Calculated properties

We ran MS2 on ordered Na0.5Li0.5H (space group P4/mmm, tetragonal) and found that its alloy formation enthalpy from the Fm-3m parent compounds LiH and NaH is 65.85 meV/atom.
When B1 Ga1 P2 (space group P3m1, trigonal) is calculated with WC (remark: doubtful: the gap is so narrow that the bands may be inverted), the CBM effective mass is 0.31 m₀.